Relaxed structures from a DFT study of the aqueous cleavage of the Ge-N bond of GeF3-NHGe(OH)3 (a cluster model of the oxidised surface of a nitride of Ge) by H2O2 (keeping its O-O bond); 3 further explicit waters

They can include metastable forms and fragments. Learned potentials proposed many of the starting structures.

The reactants' complex (3 F, 2 Ge, 12 H, 1 N and 8 O atoms, singlet), relaxed in B3LYP-D4 in a continuum of water:
26
pbc="F F F"
O -1.858 -0.013 1.524
Ge -0.516 0.721 0.645
O 1.074 0.55 1.425
O -0.822 2.467 0.482
N -0.404 0.044 -1.056
Ge -1.463 -1.084 -1.907
F -3.152 -0.67 -1.864
F -1.059 -1.269 -3.587
F -1.496 -2.739 -1.325
O 3.035 1.177 -0.403
O 2.256 1.21 -1.617
O 1.329 -2.022 2.128
O -1.304 -2.696 1.573
O 1.009 3.569 -1.316
H -1.738 -0.993 1.61
H -1.444 -3.005 0.66
H -0.806 2.941 1.331
H 0.512 0.216 -1.499
H 1.231 -0.401 1.698
H 0.542 3.88 -2.107
H 1.837 2.118 -1.585
H -1.776 -3.327 2.14
H 2.366 0.922 0.285
H 0.426 -2.361 1.929
H 1.92 -2.51 1.535
H 0.301 3.276 -0.697

The products' complex (3 F, 2 Ge, 12 H, 1 N and 8 O atoms, singlet), relaxed in B3LYP-D4 in a continuum of water:
26
pbc="F F F"
O 2.566 -0.957 0.23
Ge 1.3 -0.935 -1.015
O 1.746 -1.594 -2.582
O -0.174 -1.783 -0.583
N 0.985 0.95 -1.126
Ge -0.56 0.608 2.393
F 0.351 -0.656 3.306
F -1.478 1.911 1.454
F -1.24 1.249 3.9
O 2.207 0.975 2.194
O 0.934 1.443 1.717
O -1.459 -0.686 1.519
O -1.698 1.569 -1.343
O -2.463 -0.993 -2.035
H 2.809 -1.851 0.525
H 2.608 -1.279 -2.903
H -0.588 -1.435 0.255
H 1.613 1.412 -1.795
H 2.414 0.242 1.563
H -3.231 -1.4 -1.607
H 1.129 1.361 -0.182
H -2.186 -0.302 1
H -0.021 1.171 -1.374
H -1.78 1.695 -0.377
H -2.098 0.688 -1.535
H -1.684 -1.403 -1.6

An intermediate (3 F, 2 Ge, 12 H, 1 N and 8 O atoms, singlet), relaxed in B3LYP-D4 in a continuum of water:
26
pbc="F F F"
O 2.198 1.127 1.164
Ge 0.856 0.187 1.816
O -0.755 0.844 1.479
O 1.209 0.186 3.544
N 0.852 -1.571 1.076
Ge 0.151 -1.898 -0.829
F -0.529 -3.484 -0.281
F -0.33 -2.159 -2.554
F 1.791 -2.602 -1.177
O -1.977 1.037 -2.203
O -0.68 1.661 -2.148
O -0.831 3.169 0.001
O -1.382 -0.918 -0.441
O 0.981 -0.133 -1.309
H 2.186 1.119 0.191
H -0.762 2.303 -1.372
H 0.486 -0.185 4.078
H 0.293 -2.173 1.694
H -1.176 0.266 0.785
H 1.808 -1.946 1.116
H 0.367 0.586 -1.692
H -2.125 -1.509 -0.241
H -1.869 0.272 -1.572
H -1.683 3.617 0.12
H -0.831 2.426 0.651
H 1.75 -0.222 -1.898

An intermediate (3 F, 2 Ge, 12 H, 1 N and 8 O atoms, singlet), relaxed in B3LYP-D4 in a continuum of water:
26
pbc="F F F"
O 2.12 0.947 0.92
Ge 0.436 1.156 1.377
O 0.258 2.522 2.485
O -0.269 -0.171 2.308
N -0.647 1.458 -0.166
Ge -1.481 0.023 -1.39
F -0.514 0.789 -2.731
F -2.161 -1.197 -2.547
F -2.864 1.178 -1.654
O -2.308 -0.919 0.003
O -2.754 -0.073 1.082
O 0.376 -2.527 1.118
O 0.097 -1.165 -1.163
O 2.478 -0.08 -1.588
H -2.016 -0.166 1.73
H 0.603 3.353 2.119
H -0.006 -1.061 1.959
H 2.261 0.582 0.011
H -0.109 2.048 -0.813
H 2.526 0.571 -2.307
H -0.249 -3.26 1.249
H 1.258 -2.903 1.275
H 0.179 -1.687 -0.315
H 0.993 -0.779 -1.381
H -1.439 2.039 0.138
H 3.231 -0.678 -1.721

An intermediate (3 F, 2 Ge, 12 H, 1 N and 8 O atoms, singlet), relaxed in B3LYP-D4 in a continuum of water:
26
pbc="F F F"
O 3.496 0.606 2.356
Ge 1.967 0.154 1.575
O 2.335 -1.114 0.391
O 0.993 -0.264 2.981
N 1.241 1.646 0.632
Ge -0.372 1.224 -0.559
F 0.06 2.715 -1.496
F 0.718 0.142 -1.553
F -1.45 2.164 0.601
O -1.454 -0.217 1.704
O -0.592 -0.352 0.548
O -1.115 -2.714 -0.568
O -1.8 0.829 -1.689
O -2.151 -1.468 -2.499
H 4.221 0.721 1.72
H 1.809 -0.982 -0.423
H 0.037 -0.31 2.749
H 1.976 2.07 0.053
H -1.747 0.721 1.655
H 0.967 2.368 1.309
H -1.709 -2.07 -1.769
H -0.284 -3.17 -0.772
H -2.631 1.221 -1.377
H -0.856 -1.885 -0.079
H -1.656 -1.591 -3.328
H -2.002 -0.446 -2.162

An intermediate (3 F, 2 Ge, 12 H, 1 N and 8 O atoms, singlet), relaxed in B3LYP-D4 in a continuum of water:
26
pbc="F F F"
O 2.088 -3.321 -0.911
Ge 1.264 -1.813 -0.475
O 1.371 -1.526 1.302
O -0.507 -1.847 -0.72
N 1.94 -0.535 -1.553
Ge 1.594 1.25 -1.709
F 2.144 2.399 -0.454
F 0.701 1.873 -3.121
F 3.144 1.567 -2.618
O -0.034 1.301 -0.686
O -1.172 0.687 -1.32
O 0.065 0.702 1.795
O -2.339 0.341 2.48
O -3.374 1.374 0.219
H 1.913 -4.043 -0.284
H 2.281 -1.558 1.643
H -0.99 -2.276 0.007
H 2.801 -0.814 -2.028
H -0.005 0.989 0.808
H -1.066 -0.277 -1.092
H 0.564 -0.171 1.762
H -0.907 0.531 2.131
H -2.591 0.866 3.257
H -2.81 0.757 1.705
H -3.475 2.338 0.236
H -2.604 1.206 -0.374

An intermediate (3 F, 2 Ge, 12 H, 1 N and 8 O atoms, singlet), relaxed in B3LYP-D4 in a continuum of water:
26
pbc="F F F"
O -2.618 -1.389 1.518
Ge -1.7 -0.539 0.274
O -1.176 -1.528 -1.069
O -2.778 0.699 -0.407
N -0.221 0.401 1.069
Ge 1.114 -0.612 2.053
F 1.938 0.944 2.497
F 0.197 -2.136 1.644
F 0.803 -0.925 3.767
O 2.658 -1.064 1.214
O 2.638 -2.264 0.422
O -1.313 2.334 -2.181
O 1.405 -1.112 -1.676
O 1.051 1.515 -1.153
H -2.057 -2.032 1.987
H -0.216 -1.413 -1.315
H -3.291 1.183 0.262
H -0.592 1.139 1.685
H 0.294 0.907 0.299
H 2.249 -1.927 -0.432
H -1.91 1.846 -1.571
H -1.523 3.27 -2.047
H 1.67 -1.306 -2.588
H 1.414 -0.125 -1.586
H 0.254 1.914 -1.594
H 1.711 2.219 -1.073

An intermediate (3 F, 2 Ge, 12 H, 1 N and 8 O atoms, singlet), relaxed in B3LYP-D4 in a continuum of water:
26
pbc="F F F"
O -3.238 -1.561 -0.517
Ge -1.613 -0.87 -0.314
O -0.364 -2.154 -0.345
O -1.262 0.326 -1.583
N -1.67 -0.088 1.319
Ge -0.626 1.075 2.218
F 1.045 0.683 2.675
F -1.215 0.637 3.863
F -1.132 2.75 2.446
O -0.389 2.531 -0.4
O 0.356 1.824 0.594
O 1.992 -1.574 0.99
O 0.971 -0.278 -2.899
O 2.185 0.563 -0.552
H -3.303 -2.151 -1.286
H -0.152 -2.455 -1.245
H -0.473 0.073 -2.148
H -0.795 1.784 -0.934
H -2.341 -0.534 1.948
H 1.136 1.304 0.099
H 1.139 -1.856 0.584
H 1.734 -1.111 1.806
H 1.162 0.298 -3.655
H 1.553 0.041 -2.172
H 2.253 -0.267 0.011
H 3.045 1.01 -0.501

An intermediate (3 F, 2 Ge, 12 H, 1 N and 8 O atoms, singlet), relaxed in B3LYP-D4 in a continuum of water:
26
pbc="F F F"
O -2.834 -1.203 0.002
Ge -1.16 -1.572 0.456
O -1.337 -3.108 1.325
O -0.156 -1.814 -1.027
N -0.279 -0.303 1.44
Ge -0.583 1.513 1.367
F -1.56 1.329 -0.219
F -2.038 2.249 2.078
F 0.307 1.809 2.943
O 2.422 -0.914 0.749
O 2.368 -0.893 -0.69
O 1.671 1.461 -1.552
O 0.532 2.619 0.472
O -0.456 0.543 -2.578
H -2.906 -0.262 -0.241
H -0.137 -0.614 2.406
H -0.388 -2.625 -1.51
H 1.526 -0.569 1.016
H -0.483 -3.514 1.55
H -0.358 -0.379 -2.253
H 1.534 -1.393 -0.905
H 1.184 3.003 1.083
H 1.288 1.965 -0.754
H 2.053 0.595 -1.182
H 0.831 1.137 -2.077
H -1.043 0.938 -1.9

An intermediate (3 F, 2 Ge, 12 H, 1 N and 8 O atoms, singlet), relaxed in B3LYP-D4 in a continuum of water:
26
pbc="F F F"
O -0.342 0.153 2.692
Ge -0.207 -0.668 1.16
O -1.687 -0.591 0.204
O 0.401 -2.28 1.504
N 1.159 0.188 0.052
Ge 0.99 2.048 -0.464
F 2.343 2.686 -1.406
F 1.812 2.523 1.079
F 0.195 1.518 -2.052
O 0.518 -1.553 -2.269
O -0.787 -0.954 -2.459
O 0.026 -3.753 -0.767
O -0.426 3.042 -0.039
O -1.462 2.553 2.466
H -0.76 1.064 2.63
H -1.516 -0.806 -0.743
H 0.295 -2.879 0.722
H 2.058 0.08 0.543
H 0.294 -2.373 -1.751
H 1.209 -0.401 -0.805
H 0.627 -4.493 -0.951
H -0.869 -4.125 -0.835
H -1.109 2.995 -0.729
H -0.545 0.003 -2.457
H -1.098 3.198 3.091
H -1.119 2.825 1.583

An intermediate (3 F, 2 Ge, 12 H, 1 N and 8 O atoms, singlet), relaxed in B3LYP-D4 in a continuum of water:
26
pbc="F F F"
O -1.439 0.153 -1.164
Ge -0.262 -1.199 -1.137
O 1.067 -0.598 -2.184
O -0.945 -2.68 -1.844
N 0.192 -1.662 0.548
Ge 0.661 -0.816 2.085
F 2.073 0.258 2.2
F 1.685 -2.199 2.672
F -0.373 -1.017 3.516
O -0.446 2.718 -0.939
O 0.527 2.585 0.112
O 2.526 1.503 -1.188
O -0.351 0.82 1.806
O -2.84 0.494 1.171
H -1.911 0.197 -2.013
H -1.345 0.694 1.634
H -1.013 -2.637 -2.812
H 0.537 -2.625 0.561
H 1.675 -1.311 -2.443
H -2.58 0.271 0.249
H 1.338 2.211 -0.363
H 0.01 1.492 1.14
H -0.82 1.803 -1.013
H 2.068 0.711 -1.558
H 3.188 1.151 -0.574
H -3.223 -0.318 1.537
